Calculated properties

Calculations on a Ga atom (bonded to 4 O; 3.83 Å from the defect) at interstitial H (charge -1; as a hydroxyl; nearest metals Zn at 2.5 Å, Zn at 2.6 Å, In at 2.6 Å, In at 2.8 Å and Ga at 2.9 Å) in glassy InGaZnO<sub>4</sub> with r2SCAN (remark: such values missed their lab check; a learned potential made the glass; metals trap two of the electrons, and in HSE06 such forms are almost never as stable as charge +1; includes a lasting rearrangement of the glass) yield a ⁷¹Ga C_Q of -16.7 MHz and an EFG asymmetry parameter η of 0.78.

Calculations on the aqueous equilibrium [Mn(H2O)6]²⁺ + C3H3N2⁻ ⇌ [Mn(C3H4N2)(OH)(H2O)4]⁺ + H2O (ligand, in any protonation state: imidazole) with LC-ωPBE-D3(BJ)/SMD//B3LYP-D4 with no outer waters (remark: the same calculation in ωB97M-V/SMD missed its lab check; the method's mean absolute error on like measurements is 8.8 log units) yield a lg K for complex formation at 25 °C of 10.3.

Calculations on SiF<sub>3</sub> bound to the silicon-terminated (10-11) face of hexagonal-phase MoSi<sub>2</sub> with rev-vdW-DF2 yield a nearest surface Mo distance from adsorbate Si of 2.56 Å and a r<sub>max</sub>(F–Si), adsorbate-internal bonds of 1.64 Å.

With r2SCAN+rVV10, we obtain for BF<sub>3</sub> on alpha-cristobalite SiO<sub>2</sub>(101) bearing 4.9 surface Si-CH<sub>3</sub> groups per nm² (not dissociated, surface concentration 0.61E14 cm-2) a closest nonbonded contact between adsorbate B and surface O of 2.57 Å and a maximum adsorption-induced B–F bond length change of 0.007 Å.